Calculated properties

* amorphous InGaZnO4 of low density (5.53 g/cm³), O atom (neighbours In at 2.09 Å (which has 5 O), In at 2.14 Å (4 O), In at 2.21 Å (5 O), In at 2.21 Å (6 O)), defect-free, quenched sample 7: HSE06 ΔSCF on r2SCAN geometries (remark: not checked against measurements; a learned potential made the glass) ΔE_B(O 1s) with respect to the pristine-film O average 0.03 eV